Calculated properties

compound & space group & theory & result \\
\hline
Ti9Te16 & P2/m & r²SCAN+rVV10 & net spin moment (with spin-orbit coupling) 1.44 μB per formula unit \\
PdRhO4 & Fdd2 & hybrid DFT (HSE06) & computed band gap 0.00 eV \\
cesium potassium indium oxide CsK₂InO₃ & C2/m & DFT (r2SCAN) & distance to the next valence band 0.01 eV \\
cobalt iron oxide Co₃FeO₈ & Cc & r²SCAN+U & elastic constant (C46) 1.8 GPa \\